Computed values

α-cristobalite SiO2(101) slab terminated by 4.9 single Si–OH groups per nm² of surface, etch step (*O)3SiCl + Cl2(g) → (*O)2SiCl2 + *OCl (Cl2 breaking the Si-O back bond), 1.63 nm² cell by HSE06-D3(BJ)//r2SCAN+rVV10 with a ωB97M-V cluster correction (remark: r2SCAN+rVV10 missed its lab check on barriers; a lower path may exist) => activation energy from the adsorbed state 3.44 eV, transition-state energy relative to the separated reactants 3.09 eV, Ea,rev 0.97 eV, largest energy rise from any state to a later one on the reaction profile (overall barrier) 3.44 eV
step-and-terrace 4H-SiC(000-1) surface, H-covered, with a step height of one bilayer, reaction SiH3(g) + H* → SiH4(g) (abstraction by a radical) at a surface Si atom at a step's edge, 2.62 nm² cell by ωB97M-V//r2SCAN+rVV10 with a CCSD(T) cluster correction (remark: r2SCAN+rVV10 missed its lab check on barriers; a barrierless path may exist) => activation energy from the adsorbed state 0.35 eV, transition-state energy relative to the separated reactants 0.14 eV, reverse reaction barrier relative to the adsorbed product state 0.41 eV, Ea,overall incl. desorption (largest energy increase from any state to a later one) 0.35 eV
clean Ru(0001), reaction C4H9S* + H2O → BuSH + OH* at a full inhibitor layer of butanethiol (bound by BuSH → C4H9S* + ½ H2; 5.7 per nm²), 1.57 nm² cell by RPBE//r2SCAN+rVV10 (remark: r2SCAN+rVV10 missed its lab check on layers' densities and losses; a higher saddle may lie on the way) => activation barrier from the adsorbed state 0.90 eV, transition-state energy relative to the separated reactants 1.78 eV
clean InAs(110), reaction Be (adatom) + In (top layer) → Be (top layer) + In (adatom) (an adatom's exchange into the top layer), 1.57 nm² cell by RPBE//r2SCAN+rVV10 (remark: not checked against measurements) => Ea 0.18 eV, Ea,rev 1.85 eV
otherwise H-covered Si(001)-2×1, reaction AsH2C(CH3)3(g) → AsHC(CH3)3* + H* (dissociative adsorption) at the two atoms of one dimer (bare Ge and bare Ge), 2.36 nm² cell by HSE06-D3(BJ)//r2SCAN+rVV10 (remark: r2SCAN+rVV10 missed its lab check on barriers) => activation energy from the adsorbed state 0.71 eV, transition-state energy relative to the separated reactants -0.76 eV, Ea,rev 1.53 eV
β-Si3N4(0001) with 6.0 OH and 6.0 NH per nm², reaction C3H9Si* + H2O → C3H10OSi + H* at a full inhibitor layer of (dimethylamino)trimethylsilane (bound by SiMe3(NMe2) + H* → SiC3H9* + C2H7N; 2.0 per nm²), 1.50 nm² cell by rev-vdW-DF2//r2SCAN+rVV10 (remark: r2SCAN+rVV10 missed its lab check on layers' densities and losses; the slab has a lower form) => activation barrier from the adsorbed state 1.40 eV, transition-state energy relative to the separated reactants 1.09 eV, ΔE, separated reactants → adsorbed products -0.27 eV, ΔE, separated reactants → separated products 0.52 eV, product desorption energy 0.79 eV
amorphous MgSiO3, reaction Si-O + H2O → Si-OH + H-O of one molecule with one Si-O bond, at one 1.55 Å bond picked for a low transition state, with the attacked Si bonded to 4 O, and the leaving O to 1 Si and 1 Mg at an angle of 151° to the bond by PBE0-D3(BJ) on r2SCAN+rVV10 geometries (remark: barely checked against measurements; a learned potential made the glass; other bonds change too; probably about 0.2 eV too low, to judge by coupled cluster on molecules; the search is unsure in glasses with a metal; includes the molecule's move from another atom, where it may react more easily; the attacked bond doesn't fully break) => E_act with respect to the molecule's most favorable state next to the bond 0.49 eV
Re(0001) with 1.0 F per nm² on its terrace, etch step *ReO3 + *F → ReO3F(g) (the Re is an adatom, and takes F from the terrace), 1.05 nm² cell by rev-vdW-DF2//r2SCAN+rVV10 (remark: not checked against measurements) => Ea 0.82 eV, Ea,overall (largest rise from any state to a later one, incl. desorption) 2.60 eV
otherwise H-terminated Si(001)-2×1 with −3.0% in-plane strain, reaction Cl* + H* → HCl(g) (recombinative desorption) at the two atoms of one dimer (Si-Cl and Si-H), 2.22 nm² cell by ωB97M-V//r2SCAN+rVV10 (remark: r2SCAN+rVV10 missed its lab check on barriers; the saddle may be that of another motion) => Ea 2.80 eV, reverse reaction barrier relative to the adsorbed product state 0.01 eV, Ea,overall incl. desorption (largest energy increase from any state to a later one) 3.14 eV
a-Ta2O5 (4.7 OH/nm²), reaction Hf(NO3)4 → Hf(NO3)3* + NO3* (with one of the surface's OH pulled off it and onto the Hf), 1.27 nm² cell by r2SCAN+rVV10 (remark: this method missed its lab check on barriers; one patch of a glass that a learned potential made; the slab has a lower form) => activation barrier from the adsorbed state 1.48 eV, transition-state energy relative to the separated reactants -1.01 eV
fluorinated silicate glass (SiOF) containing 7 at.% F (Si36F8O68 cell), reaction Si-F + HCl → Si-Cl + HF of one molecule with one Si-F bond, at the bond with the lowest transition state found by PBE0-D3(BJ) on r2SCAN+rVV10 geometries (remark: barely checked against measurements; the glass is a bond-switching model; probably about 0.2 eV too low, to judge by coupled cluster on molecules) => E_act with respect to the molecule's most favorable state next to the bond 1.70 eV
biaxially strained (+3.0%) clean Si(001)-(2×1), reaction Sb (second layer) + Si (top layer) → Sb (top layer) + Si (second layer) (direct exchange between the top two layers; the two bonded atoms swap places directly, with no adatom or vacancy to help), 2.51 nm² cell by HSE06-D3(BJ)//r2SCAN+rVV10 (remark: not checked against measurements; a bare dimer is flat rather than buckled in some state; its electronic state is in doubt; on this stretched face a flat dimer may be lower) => Ea 0.95 eV, Ea,rev 1.85 eV